Simulation summary

At the PBEsol ΔSCF on r²SCAN+rVV10 geometries level, an N atom (bonded to 2 H and N) of intact adsorbed N2H4 on clean NiAl(110) slab (adsorption density 1.08 nm⁻²) (remark: not checked against measurements) shows a N 1s core-level shift relative to N bonded to 2 H and one N in gas-phase N2H4 after adding the work function of the adsorbate-free surface of -1.45 eV.

At the PBEsol level, nickel monosilicide (NiSi) (Pnma, No. 62) (MnP-type, b < a < c, (010)[100] shear, all other stress components relaxed) (remark: the same calculation in r2SCAN missed its lab check; not well converged with the k-mesh, so an early peak may not be real) shows an ideal shear strength (first maximum of the true stress) of 15.1 GPa.

According to ωB97X-D3(BJ), the gas-phase reaction CoCp2 + Si(NH2)4 → Co(NHSi(NH2)3)Cp + CpH (second reactant: a molecular model of an amino group; surface modeled: silicon nitride) (remark: another of the model's groups binds in the highest saddle, which may lie too low) has an entropy change from separated reactants to the transition state on the doublet potential energy surface at 298 K and 1 bar of -172.2 J/(mol K) and a ΔZPE‡ (doublet, relative to separated reactants) of -4.7 kJ mol⁻¹.

According to r2SCAN, a Ga atom (bonded to 5 O; 3.93 Å from the defect) at an O vacancy (charge 0; the missing O was bonded to 2 In, 1 Ga and 1 Zn; nearest metals Zn at 1.4 Å, In at 2.3 Å, In at 2.4 Å, Ga at 2.4 Å and Zn at 3.5 Å) in a-InGaZnO (In:Ga:Zn = 2:1:1) (remark: such values missed their lab check; a learned potential made the glass; it may ionize in a larger cell) has a C_Q(⁷¹Ga) of 12.9 MHz and an EFG asymmetry parameter η of 0.49.

At the r²SCAN + Boltzmann transport with electron-phonon scattering level, HgCd2 (I4/mmm) (remark: this method missed its lab check on Hall coefficients for a constant mean free path; the functionals disagree on the Hall coefficient's sign) shows a 295 K ordinary Hall coeff. (low field, B along a, − for electrons, + for holes) of -0.232 ×10⁻¹⁰ m³/C, an ordinary part of the weak-field Hall coefficient at 295 K for H//c (R_H < 0 if electron-like) of -0.187 ×10⁻¹⁰ m³/C, a directionally averaged low-field Hall coefficient R_0 at T = 295 K of -0.217 ×10⁻¹⁰ m³/C and a 295 K Hall mobility calculated from directional means (phonon scattering only) of 1.7 cm2/V·s.

At the LAK on r²SCAN geometries level, a Zn atom (bonded to 4 O; 2.59 Å from the defect) at interstitial H (charge -1; as a hydroxyl; nearest metals Zn at 2.6 Å, In at 2.6 Å, In at 2.7 Å, Ga at 3.0 Å and In at 3.4 Å) in amorphous InGaZnO4 generated with a cooling rate of 270 K/ps (remark: such values missed their lab check; a learned potential made the glass; metals trap two of the electrons, and in HSE06 such forms are almost never as stable as charge +1) shows a zinc-67 quadrupolar coupling C_Q of 15.7 MHz.

According to r²SCAN+rVV10, a full inhibitor layer of hexamethyldisilazane (bound by SiMe3(NHSiMe3) + H* → SiC3H9* + SiC3H11N) on amorphous SiO2 with 4.1 OH per nm² (1.45 nm² cell, 2.8 molecules per nm²) (remark: one patch of a glass that a learned potential made; the slab has a lower form) has a HOMO level of the slab relative to vacuum of -6.93 eV and a slab CBM vs. vacuum of -1.22 eV.

At the LDA level, tetragonal (P42/nmc) ZrO2 with Cr on 12.5% of the cation sites and compensating vacancies on 3.12% of the O sites (stress-free, one quasi-random Zr28Cr4O62 cell) (remark: not checked against measurements; the tetragonal cell is distorted, and is tetragonal only on average) shows a pseudocubic lattice parameter, shortest axis of 4.999 angstrom, a middle pseudocubic lattice parameter of 5.044 angstrom and a longest pseudocubic lattice parameter of 5.073 angstrom.

At the HSE06 on r²SCAN geometries level, an O atom (bonded to 3 In and 1 Zn; to 2 In and 1 Zn without the defect; 2.47 Å from the defect) at interstitial H (charge -1; as a hydroxyl; nearest metals Zn at 2.6 Å, In at 2.7 Å, In at 2.8 Å, Zn at 2.9 Å and In at 3.1 Å) in amorphous In-Zn oxide (In:Zn = 2:1) (remark: such values missed their lab check; a learned potential made the glass; it may ionize in a larger cell; metals trap two of the electrons, and in HSE06 such forms are almost never as stable as charge +1) shows a C_Q(¹⁷O) of 4.04 MHz.

At the ωB97M-V//ωB97X-D3(BJ) level, the oxidative addition Ru(CO)4(g) + NH3(g) → RuH(NH2)(CO)4(g) (remark: this method missed its lab check on transition metals' reaction enthalpies) shows a ΔH_r(T = 298 K) of -25.1 kJ mol⁻¹, a reaction Gibbs energy Δ_rG at 100 °C and 1 bar of 29.2 kJ mol⁻¹, a reaction Gibbs energy Δ_rG at 200 °C and 1 bar of 43.6 kJ mol⁻¹, a reaction Gibbs energy Δ_rG at 300 °C and 1 bar of 57.7 kJ mol⁻¹ and a reaction Gibbs energy Δ_rG at 400 °C and 1 bar of 71.5 kJ mol⁻¹.

According to r²SCAN+rVV10, SiMe2(NMe2)2 adsorbed on bare Cu(111) (undissociated, 1.14 molecules/nm²) (remark: this method missed its lab check) has an E_ad (negative values indicate attraction to the surface) of -1.15 eV.

At the DD-r²SCAN level, Ti on Hf's site in HfO2 (Pca21) (in its lowest form at each charge) (remark: not checked against measurements) shows a (−/0) level relative to the valence band maximum of 4.04 eV, a pressure coefficient of ε(0/-1) − E_V of 20 meV/GPa and a d(E_C − E_T)/dp, 0/-1 level of -8 meV/GPa.

According to r²SCAN ΔSCF on HSE06 geometries, a Si atom (bonded to 1 F at 1.60 Å, 1 O at 1.62 Å and 2 N at 1.70 to 1.77 Å; bonded to the added F; 4.1 Å into the amorphous Si4O5N2 from the interface) at a Si dangling bond (backed by two N and one O) with added F (charge 0; 4.1 Å into the amorphous Si4O5N2 from the interface) in a stack of (001)Si/Si4O5N2 structure (remark: atoms' shifts narrowly missed their lab check; one small model of the interface; the frozen core made Si's shifts 12% too large in test molecules; includes this model's interface dipole) has a Si 2p BE shift (zero at the mean line inside defect-free Si) of 4.00 eV.

According to HSE06 (relaxed in HSE06), substitutional F at the O site in a-InGaZnO with In:Ga:Zn = 5:1:6 (site: O, original coordination: 4 In (1.99, 2.19, 2.20, 2.24 Å)) (remark: a learned potential made the glass; not checked against measurements; one site in one model) has a (−/+) level's depth below the conduction band minimum of -0.47 eV.

According to PBE0-D3(BJ), the gas-phase reaction Ru(hfac)2 + H2O → Ru(OH)(hfac) + Hhfac (hfac: hexafluoroacetylacetonato) (remark: not checked against measurements; a ground state's spin is unsure) has a 298 K reaction enthalpy of 167.6 kJ mol⁻¹ and an entropy of reaction, ΔS_rxn (T = 298 K, P = 1 bar) of 75 J/(mol K).

According to DD-r²SCAN, a selenium substitutional on nitrogen in beta-trisilicon tetranitride (N site with Si coordination number 3 and average bond distance 1.73 Å, supercell moment 1 μB for charge 0, 0 μB for charge -1) (remark: one charge is never the lowest (negative U)) has a (−/0) level relative to the valence band maximum of 4.32 eV and a (−/0) level's depth below the conduction band minimum of 2.63 eV.

According to r²SCAN+rVV10, polar orthorhombic (Pca21) Hf0.5Zr0.5O2 with Sr on 3.12% of the cation sites and compensating vacancies on 1.56% of the O sites (single-domain (001) epitaxial film at +2% in-plane biaxial strain, single Zr16Hf15SrO63 SQS, 1 ∥ long axis, 3 ∥ polarization defined relative to the fluorite phase) (remark: not checked against measurements) has an elastic constant C44 of 83 GPa, an elastic constant C55 of 67 GPa and an elastic constant C66 of 98 GPa.

According to optB88-vdW//r²SCAN+rVV10, the reaction SiH4 → SiH3* + H* on Ge(100)-(2×1), with one H on each dimer atom (1.28 nm² cell) (remark: not checked against measurements) has a ΔE_r for forming the adsorbed products from the non-interacting reactants of -0.16 eV.

According to r2SCAN, the 102 O atoms in a-InGaZnO (In:Ga:Zn = 3:2:1) (sample 1, generated by quenching, no defect introduced) (remark: not checked against measurements; a learned potential made the glass) has an average initial-state chemical shift in O 1s binding energy for the 19 atoms coordinated to 2 In and 1 Ga, with respect to the mean over all oxygen atoms of -0.05 eV, an average initial-state chemical shift in O 1s binding energy for the 7 atoms coordinated to 2 In and 2 Ga, with respect to the mean over all oxygen atoms of 0.48 eV, an average O 1s binding energy of the 7 atoms bound to 2 In, 1 Ga and 1 Zn relative to that of all O atoms (initial-state approximation) of 0.10 eV, an average initial-state chemical shift in O 1s binding energy for the 4 atoms coordinated to 2 In and 1 Zn, with respect to the mean over all oxygen atoms of -0.48 eV, a mean initial-state 1s binding energy of the 8 O atoms bound to 3 In minus that of all O atoms of -0.39 eV and an average initial-state chemical shift in O 1s binding energy for the 12 atoms coordinated to 3 In and 1 Ga, with respect to the mean over all oxygen atoms of 0.01 eV.

At the HSE06 on r²SCAN geometries level, an In atom (neighbours O at 2.16, 2.29, 2.32, 2.39 and 2.52 Å; nearest metal Ga at 3.06 Å; 2.62 Å from the defect) with the most spin in its sphere at an O vacancy (charge +1; the missing O was bonded to 1 In, 1 Ga and 1 Zn; nearest metals Ga at 1.9 Å, Zn at 2.0 Å, In at 2.6 Å, In at 3.1 Å and Ga at 3.4 Å) in a-InGaZnO (In:Ga:Zn = 1:2:1) (remark: a learned potential made the glass; this form is never the stable one in HSE06) shows a l = 0 component of the spin population in the atom's PAW augmentation sphere of 0.259 electrons, a p spin population ρ_p inside the atom's PAW sphere of 0.063 electrons and a spin-up minus spin-down d occupation in the atom's PAW sphere of 0.002 electrons.

At the r2SCAN level, interstitial C at the coincidence interface of NiAl(110) with Si-terminated 3C-SiC(111) (1.16 nm² of interface per solute atom, surface cell ratio 10:14, relative rotation 10.9°, residual SiC strain 1.4% / -0.6%) (remark: not checked against measurements; an idealized interface, with no sites tried inside the SiC; includes a transfer of charge that parted faces wouldn't have) shows an interstitial-solute segregation energy to the SiC fracture surface from bulk NiAl (negative for favorable segregation) of -2.66 eV.

At the r²SCAN ΔSCF on HSE06 geometries level, a Ga atom (bonded to 4 N at 1.89 to 2.34 Å and 1 H at 1.94 Å; bonded to the added H; 3.4 Å into the Al0.25Ga0.75N from the interface at the Ga face (0001) of GaN) at interstitial H (charge +1; 5.4 Å into the Al0.25Ga0.75N from the interface at the Ga face (0001) of GaN) in a stack of pseudomorphic Al0.25Ga0.75N/GaN(0001) (remark: atoms' shifts narrowly missed their lab check; one small model of the interface; the alloy is an ordered stand-in) shows a Ga 2p chemical shift relative to the same atom in the absence of the defect of 1.08 eV.

According to rev-vdW-DF2, NH2N* → NHN* + H* on Mo(111) (remark: this method missed its lab check) has an intrinsic activation energy of the surface step, from the adsorbed reactant of 0.83 eV.

According to r2SCAN, Si replacing Al at the Σ7 (321) symmetric tilt boundary about [-111] in CsCl-type RuAl (energetically preferred site, 1.00 nm² of boundary area per solute atom) has a solute-to-nearest-Ru distance for the Si solute of 2.37 angstrom, a solute-to-nearest-Al distance for the Si solute of 2.71 angstrom, a net atomic charge of the Si solute (Bader) of 0.71 e and a volume of the Voronoi polyhedron around the Si solute of 12.2 Å³.

According to ωB97M-V//ωB97X-D3(BJ), gaseous NH3 (name: ammonia) has an E(cation//cation) − E(cation//neutral) of -0.71 eV.

At the ωB97M-V//ωB97X-D3(BJ) level, the gas-phase fragmentation of SiFClBr⁺ to F⁺ and neutral SiClBr (remark: not checked against measurements) shows an energy change on dissociation at 0 K of 13.98 eV.

According to r²SCAN-D4//ωB97X-D3(BJ), the gas-phase dissociation Te(SiMe3)F → Te(SiMe3) + F (remark: not checked against measurements) has a 0 K bond dissociation energy of 3.40 eV.

At the r²SCAN+rVV10 level, polar o-ZrO2 co-doped on the cation sublattice with Mg (3.12%) and W (3.12%) (unstressed, disorder represented by a single Zr30MgWO64 quasirandom cell) shows an effective coordination of Mg atoms of 6.3, a d_mean(Mg), bond length of 2.165 angstrom, an effective coordination of Zr atoms of 6.7, a d_mean(Zr), bond length of 2.142 angstrom, an effective coordination of W atoms of 6.3 and a d_mean(W), bond length of 1.969 angstrom.

According to RPBE//rev-vdW-DF2, the decomposition of adsorbed SiI3OC(CH3)(CHC(CH3)(O)) to adsorbed acetylacetonate and adsorbed SiI3 on the silicon-terminated (111) surface of CoSi2 (acac: acetylacetonate) (remark: not checked against measurements; a lower, chelated state may have been missed) has a surface reaction energy ΔE, each adsorbate in its own cell of -0.96 eV.

According to r²SCAN+rVV10, a single Pt adatom on Pd(111) (remark: this method missed its lab check on metal adatoms; the slab's magnetism may be an artefact) has an adatom binding energy relative to the free atom (negative = bound) of -4.405 eV.

According to PBEsol on HSE06 geometries, a titanium substitutional on silicon in sinoite (disilicon dinitride oxide) (charge -1, spin 1/2, about C1 symmetry, nucleus: Si with 1 O at 1.63 Å and 3 N at 1.67 to 1.74 Å, 3.01 Å from the atom with the most spin) (remark: the isotropic part lacks core polarization) has an isotropic ²⁹Si hyperfine parameter A_iso of -42.4 MHz and an axial spin-dipolar term b of the ²⁹Si A-tensor (A∥ = a_iso + 2b) of -1.75 MHz.

According to RPBE + Boltzmann transport with electron-phonon scattering, LuGa3 intermetallic (Pm-3m, No. 221) (remark: the same calculation in r2SCAN missed its lab check) has a phonon-limited electrical resistivity at 295 K of 14.2 uOhm cm and an electron mean free path λ at 295 K, from the ρλ product and the phonon-limited resistivity of 6.66 nm.